## O diffusion along the Σ5 (001) twist grain boundary in bcc W
DFT (PBEsol) results
remark: the same calculation in r2SCAN missed its lab check
energy difference between substitutional O and the most stable state of O there: 1.24 eV
E(O_i) − E(most stable O state there): 0.00 eV

## O diffusion along the Σ7 (21-30)[0001] symmetric tilt grain boundary in hcp Ru
DFT (PBEsol) results
remark: the same calculation in r2SCAN missed its lab check
energy difference between substitutional O and the most stable state of O there: 0.49 eV
E(O_i) − E(most stable O state there): 0.00 eV

## O diffusion along the coincidence interface of Ru(0001) with N-terminated WC-type TaN(0001), lattices matched 16:13 by surface cells, in-plane rotation 13.9°, TaN lattice strained to fit by 2.2% and 2.2%
RPBE results
remark: the same calculation in r2SCAN missed its lab check; an idealized interface
energy difference between substitutional O and the most stable state of O there: 0.00 eV
E(O_i) − E(most stable O state there): 1.48 eV

## O interface diffusion at the Mo(110) ∥ TiN(111) CSL interface (N termination), lattices matched 14:13 by surface cells, in-plane rotation 0.8°, TiN lattice strained to fit by 0.2% and -2.7%
RPBE results
remark: the same calculation in r2SCAN missed its lab check; an idealized interface
energy difference between substitutional O and the most stable state of O there: 0.18 eV
E(O_i) − E(most stable O state there): 0.00 eV

## O diffusion along the Rh(111)/Si-terminated 3C-SiC(111) coincidence interface, lattices matched 4:3 by surface cells, in-plane rotation 30°, SiC lattice strained to fit by 0.7% and 0.7%
DFT (r2SCAN) results
remark: this method missed its lab check; an idealized interface
energy difference between substitutional O and the most stable state of O there: 0.00 eV
E(O_i) − E(most stable O state there): 0.06 eV